formula, space group, case, functional, substitution energy E_sub [eV]
SSe2Sn2Te, C2/m, "chlorine-on-tellurium substitution (Cl_Te), 1 in 4", GGA-PBEsol, -1.33
La3Al4Ge2, C2/m, "Bi substituting for Ge, 1 in 6", r²SCAN+SOC, 0.95